Computed values

formula	space group	functional	zero-point renormalization of the band gap at fixed lattice parameters (r2SCAN phonons) [meV]	band gap renormalization at 300 K (fixed lattice, r2SCAN phonons) [meV]
BiO4Sc	P2/c	r²SCAN's harmonic phonons	-401	-521
baddeleyite (O2Zr)	-	r²SCAN's harmonic phonons	-488	-549